Computed values

- Pd<sub>2</sub>SbTe<sub>2</sub> (P6<sub>3</sub>/mmc, No. 194): r²SCAN+rVV10 palladium 4d occupation number per atom 9.2, occupied Pd 4d band center relative to the Fermi level -3.63 eV, antimony 5s occupation number per atom 1.7, occupied Sb 5s band center relative to the Fermi level -9.68 eV, antimony 5p occupation number per atom 3.2, occupied Sb 5p band center relative to the Fermi level -3.85 eV
- Y6InSi2Te3 (C2/m): r²SCAN+rVV10 yttrium 4d occupation number per atom 2.0, occupied Y 4d band center relative to the Fermi level -2.29 eV, indium 5s occupation number per atom 1.3, occupied In 5s band center relative to the Fermi level -5.31 eV, indium 5p occupation number per atom 2.4, occupied In 5p band center relative to the Fermi level -1.00 eV
- Ag<sub>3</sub>Mg<sub>4</sub>Pt<sub>2</sub> (C2/m, No. 12): r²SCAN platinum 5d occupation number per atom 9.5, occupied Pt 5d band center relative to the Fermi level -3.06 eV, silver 4d occupation number per atom 9.9, occupied Ag 4d band center relative to the Fermi level -5.28 eV
- CrGeNO (P4/mmm, No. 123): r²SCAN chromium 3d occupation number per atom 4.4, occupied Cr 3d band center relative to the Fermi level -2.80 eV, germanium 4s occupation number per atom 1.4, occupied Ge 4s band center relative to the Fermi level -6.85 eV, germanium 4p occupation number per atom 1.2, occupied Ge 4p band center relative to the Fermi level -6.26 eV